Simulation summary

CaMg<sub>4</sub>Rh in No. 51, Mg<sub>Ca</sub><sup>0</sup> center, simulation box of 24 atoms / r2SCAN (remark: doubtful: the result may have an error that comes from the set-up or the analysis) / mean outward shift of the defect site's first shell of neighbours: 0.040 Å
VWSi<sub>4</sub> in No. 123 / r2SCAN / density of states within about 0.2 eV of the Fermi level: 0.285 states/eV per atom
SiSn in Pmna / LDA / density of states within about 0.2 eV of the Fermi level: 0.086 states/eV per atom
Fe3Ir, (100) film, about 8 Å thick ({0001} on the underlying hexagonal axes), with Mn for the outermost Fe / HSE06 / density of states within about 0.2 eV of the Fermi level: 0.415 states/eV per atom / spin polarisation near the Fermi level: -33.46 % / largest spin moment on one atom: 3.991 μB